compound, space group, functional, remark, result
tetragonal cobalt manganite (CoMn2O4), I4_1/amd, Boltzmann equation in r2SCAN, without scattering by electrons or spins, "anisotropy factor κ_lat(max)/κ_lat(min) at T = 300 K from the BTE with the r2SCAN meta-GGA 1.62; minimum over directions of the r2SCAN lattice thermal conductivity (LTC) at 300 K 10.6 W m⁻¹ K⁻¹; average κ_L at 300 K (BTE, r2SCAN) 15.06 W m⁻¹ K⁻¹"
orthorhombic Sc2InO, Cmcm, Boltzmann equation in r2SCAN, "without scattering by electrons; metallic, and in good metals electrons carry most of the heat; the lattice part leaves out scattering by electrons, so may be too high", "anisotropy factor κ_lat(max)/κ_lat(min) at T = 300 K from the BTE with the r2SCAN meta-GGA 2.94; 300 K lattice thermal conductivity (LTC) in the lowest-κ direction from r2SCAN Boltzmann transport calculations 4.73 W m⁻¹ K⁻¹; average κ_L at 300 K (BTE, r2SCAN) 10.46 W m⁻¹ K⁻¹; mean phonon thermal conductivity κ_ph at 300 K and 20 nm grain size calculated with the r2SCAN functional 4.45 W m⁻¹ K⁻¹"